First-principles data

formula; space group; system; functional; remark; Δγ per 1% of sites (dilute random solution estimate) [mJ/m²]
hexagonal Os; P6_3/mmc; Be solute atom at an Os lattice site near the I2 SF on (0001); DFT-r2SCAN; "this method missed its lab check; the reference site may not be converged"; -19.5
cubic Au; Fm-3m; Ir_Au at the (111) CTB; r²SCAN (VASP); this method missed its lab check; 2.4